Calculated properties

Task: estimate the r2SCAN+rVV10 result for the etch step (*O)2SiF2 + Cl2(g) → (*O)SiClF2 + *OCl (Cl2 breaking the Si-O back bond; once the site has reacted with 1 HF) on amorphous SiO2 terminated with free OH groups at 1.4 per nm² (cleavage of the 1.61 Å bond of the Si initially coordinated by F at 1.58 and 1.58 Å and O at 1.59 and 1.61 Å, cell area 1.45 nm²) (remark: one patch of a glass that a learned potential made; one site of one small amorphous model; other bonds change too; the surface is metastable, as it has a lower form).
Answer: zero-point correction to the activation barrier (from the adsorbed state) -0.02 eV, zero-point correction to the transition-state energy (relative to the separated reactants) 0.00 eV and zero-point correction to the reaction energy (from the separated reactants to the product) 0.00 eV

Q: What does r2SCAN+rVV10 give for the etch step (*Ge)SiBr3 + HCl(g) → *GeH + SiBr3Cl(g) (HCl breaking the last Si-Ge back bond) on hydrogen-terminated germanium (111) with one Ge-H bond per top-layer atom (1.25 nm² supercell)?
A: The zero-point correction to the activation barrier (from the adsorbed state) is -0.06 eV, the zero-point correction to the transition-state energy (relative to the separated reactants) is -0.04 eV, the zero-point correction to the adsorption energy before reaction is 0.02 eV and the zero-point correction to the reaction energy (from the separated reactants to the separated products) is 0.04 eV.

Q: What does r2SCAN+rVV10 give for the reaction HCl(g) → Cl* + H* (dissociative adsorption) at the two atoms of one dimer (bare As and bare As) on clean c(4×4)β surface of AlAs(001) (middle dimer of its block, 1.28 nm² cell)?
A: The zero-point correction to the activation barrier (from the adsorbed state) is -0.03 eV, the zero-point correction to the transition-state energy (relative to the separated reactants) is -0.01 eV, the zero-point correction to the adsorption energy before reaction is 0.02 eV and the zero-point correction to the reaction energy (from the separated reactants to the product) is 0.04 eV.

Q: What does r2SCAN+rVV10 give for the reaction Cl* + H* → HCl(g) (recombinative desorption) at two bonded surface atoms (Ga-Cl and Sb-H) on GaSb (110) surface, otherwise clean (surface cell area 1.58 nm²)?
A: The zero-point correction to the activation barrier is -0.09 eV and the zero-point correction to the reaction energy (to the separated products) is -0.03 eV.

Task: estimate the r2SCAN+rVV10 result for the reaction N-H* + Si(OMe)4 → N-Si(OMe)3* + MeOH (first ligand exchange) on β-Si3N4(0001) terminated with 6.0 NH2 and 6.0 NH groups per nm² (1.50 nm² surface cell).
Answer: zero-point correction to the activation barrier (from the adsorbed state) -0.12 eV, zero-point correction to the transition-state energy (relative to the separated reactants) -0.11 eV, zero-point correction to the adsorption energy before reaction 0.01 eV and zero-point correction to the reaction energy (from the separated reactants to the separated products) -0.05 eV

Q: What does r2SCAN+rVV10 give for the reaction O-AlEt2* + H2O2 → O-AlEt(OEt)* + H2O (oxidant's insertion; following O-H* + AlEt3 → O-AlEt2* + C2H6; the grafted Al is bonded to one O and one OH of the surface) on hydroxylated α-Al2O3(0001) surface (15.3 bridging OH nm⁻²) (surface cell area 1.37 nm²)?
A: The zero-point correction to the activation barrier (from the adsorbed state) is -0.04 eV, the zero-point correction to the transition-state energy (relative to the separated reactants) is 0.02 eV, the zero-point correction to the adsorption energy before reaction is 0.07 eV and the zero-point correction to the reaction energy (from the separated reactants to the separated products) is 0.02 eV.

Task: estimate the r2SCAN+rVV10 result for the etch step (*Ge)(*Si)GeCl2 → the surface without it + GeCl2(g) (GeCl2 leaving; once the site has reacted with 1 HCl) on Cl/Si0.5Ge0.5(100)-(2×1) at a coverage of one Cl on each dimer atom (at the Ge that starts bonded to Cl at 2.17, Cl at 2.18, Si at 2.41 and Ge at 2.45 Å, whose 2.41 Å bond breaks, whose 2.45 Å bond breaks, 1.22 nm² cell) (remark: includes the strain of a crowded layer; one random arrangement of the alloy).
Answer: zero-point correction to the activation barrier -0.05 eV and zero-point correction to the reaction energy (to the separated products) -0.08 eV

Task: estimate the r2SCAN+rVV10 result for the reaction Si-H* + InMe3 → Si-InMe2* + CH4 (ligand exchange on a hydrogen-ended surface) on 4H-SiC(0001) with a monolayer of H bonded atop the surface Si atoms, one per Si (0.98 nm² surface cell) (remark: on the hexagonally stacked one of this polytype's two terraces).
Answer: zero-point correction to the activation barrier (from the adsorbed state) -0.04 eV, zero-point correction to the transition-state energy (relative to the separated reactants) -0.01 eV, zero-point correction to the adsorption energy before reaction 0.04 eV and zero-point correction to the reaction energy (from the separated reactants to the separated products) 0.08 eV

Q: What does r2SCAN+rVV10 give for the etch step (*Si)(*SiH)2Si• + IF5(g) → (*Si)(*SiH)2SiF + IF4(g) (the dangling bond taking F from IF5) on hydrogen-terminated silicon (110) with one Si-H bond per top-layer atom (1.25 nm² supercell)?
A: The zero-point correction to the activation barrier (from the adsorbed state) is -0.05 eV, the zero-point correction to the transition-state energy (relative to the separated reactants) is -0.06 eV, the zero-point correction to the adsorption energy before reaction is -0.01 eV and the zero-point correction to the reaction energy (from the separated reactants to the separated products) is -0.04 eV.

Q: What does r2SCAN+rVV10 give for the reaction N-H* + N-Ta(NH2)4* → (N)2Ta(NH2)3* + NH3 (condensation; following N-H* + TaCl5 → N-TaCl4* + HCl and then N-TaCl4* + NH3 → N-TaCl3(NH2)* + HCl and then N-TaCl3(NH2)* + NH3 → N-TaCl2(NH2)2* + HCl and then N-TaCl2(NH2)2* + NH3 → N-TaCl(NH2)3* + HCl and then N-TaCl(NH2)3* + NH3 → N-Ta(NH2)4* + HCl; the grafted Ta is bonded to one N of the surface) on AlN(10-10), outermost Al atoms each bonded to one NH2, outermost N atoms each bonded to one H (surface cell area 0.93 nm²) (remark: a surface group had already gained or lost an atom, unlike in the equation; the starting fragment isn't quite the equation's)?
A: The zero-point correction to the activation barrier (from an intermediate) is -0.10 eV.

Q: What does r2SCAN+rVV10 give for the etch step *W + *I → WI(g) (the W is an adatom, and takes I from the terrace) on W(110) with 0.9 I per nm² on its terrace (1.13 nm² cell) (remark: the saddle may be that of another motion)?
A: The zero-point correction to the activation barrier is -0.01 eV.

Q: What does r2SCAN+rVV10 give for the reaction InMe2* → InMe* + Me* (further dissociation; following InMe3 → InMe2* + Me*; the grafted In is bonded to one N of the surface) on clean (100) surface of TiN (surface cell area 1.16 nm²) (remark: its electronic state is in doubt; the reference surface relaxed to a lower form)?
A: The zero-point correction to the activation barrier is -0.03 eV and the zero-point correction to the reaction energy is -0.02 eV.

Task: estimate the r2SCAN+rVV10 result for the etch step SF4(g) → F (on 1 W) + SF3 (on 1 O) (SF4 breaking its S-F bond) on pristine monoclinic WO3(001) (surface unit cell of 1.08 nm²).
Answer: zero-point correction to the activation barrier (from the adsorbed state) -0.03 eV, zero-point correction to the transition-state energy (relative to the separated reactants) 0.01 eV, zero-point correction to the adsorption energy before reaction 0.04 eV and zero-point correction to the reaction energy (from the separated reactants to the product) 0.03 eV

Task: estimate the r2SCAN+rVV10 result for the reaction SiH2Cl2(g) + Cl* → H* + SiHCl3(g) (exchange with a surface group; the two bonds swap partners) at a surface Sn atom next to Ge on (2×1) phase of Cl-covered Ge(001) (surface cell area 2.56 nm²).
Answer: zero-point correction to the activation barrier (from the adsorbed state) -0.02 eV, zero-point correction to the transition-state energy (relative to the separated reactants) 0.00 eV, zero-point correction to the adsorption energy before reaction 0.02 eV and zero-point correction to the reaction energy (from the separated reactants to the separated products) -0.03 eV

Task: estimate the r2SCAN+rVV10 result for the reaction O-H* + Sn(OMe)4 → O-Sn(OMe)3* + MeOH (first ligand exchange) on hydroxylated rutile SnO2(110), with 4.7 terminal OH and 4.7 bridging OH per nm² (1.29 nm² cell) (remark: other bonds change too; sensitive to the slab's thickness).
Answer: zero-point correction to the activation barrier (from the adsorbed state) 0.02 eV, zero-point correction to the transition-state energy (relative to the separated reactants) 0.05 eV, zero-point correction to the adsorption energy before reaction 0.03 eV and zero-point correction to the reaction energy (from the separated reactants to the separated products) -0.01 eV

Q: What does r2SCAN+rVV10 give for the reaction O-H* + Sn(OMe)4 → O-Sn(OMe)3* + MeOH (first ligand exchange) on OH-covered a-InGaZnO4 with 6.9 OH sites per nm² (1.16 nm² surface cell) (remark: one patch of a glass that a learned potential made)?
A: The zero-point correction to the activation barrier (from the adsorbed state) is -0.08 eV, the zero-point correction to the transition-state energy (relative to the separated reactants) is -0.05 eV, the zero-point correction to the adsorption energy before reaction is 0.03 eV and the zero-point correction to the reaction energy (from the separated reactants to the separated products) is 0.00 eV.

Task: estimate the r2SCAN+rVV10 result for the reaction H2S(g) → SH* + H* (dissociative adsorption; SH goes to the In atom and H to the P atom) at two bonded surface atoms (bare In and bare P) on clean InP(111)A-2×2 (1.80 nm² cell).
Answer: zero-point correction to the activation barrier (from the adsorbed state) -0.09 eV, zero-point correction to the transition-state energy (relative to the separated reactants) -0.03 eV, zero-point correction to the adsorption energy before reaction 0.06 eV and zero-point correction to the reaction energy (from the separated reactants to the product) 0.05 eV

Q: What does r2SCAN+rVV10 give for the reaction Co(CO)3(NO) → Co(CO)2(NO)* + CO (neutral ligand's displacement) on hydroxylated monoclinic HfO2(-111), with 2.3 terminal OH and 2.3 bridging OH per nm² (1.31 nm² cell) (remark: a more strongly bound state lies off this path)?
A: The zero-point correction to the activation barrier (from the adsorbed state) is -0.07 eV and the zero-point correction to the adsorption energy before reaction is 0.03 eV.

Q: What does r2SCAN+rVV10 give for the etch step *Ga + *NH + HF(g) + HF(g) → *Ga-F + *NH-H + HF(g) (HF splitting its H-F bond over Ga and NH, with a second HF as the proton's relay) on GaN(10-10) passivated with a single NH2 on every outermost Ga and a single H on every outermost N (0.99 nm² supercell) (remark: other bonds change too; the saddle covers only a later part of the step; the saddle may be that of another motion)?
A: The zero-point correction to the activation barrier (from the start of the path) is 0.01 eV and the zero-point correction to the transition-state energy (relative to the separated reactants) is 0.20 eV.

Task: estimate the r2SCAN+rVV10 result for the ligand transfer F* + In(CH3)3 → CH3* + InF(CH3)2, which hands CH3 to a top Hf atom (originally bonded to 6 F) on HfF4 (100) surface (surface unit cell of 1.52 nm²).
Answer: zero-point correction to the activation barrier (from the adsorbed state) -0.01 eV, zero-point correction to the transition-state energy (relative to the separated reactants) 0.09 eV, zero-point correction to the adsorption energy before reaction 0.1 eV and zero-point correction to the reaction energy (from the separated reactants to the separated products) -0.02 eV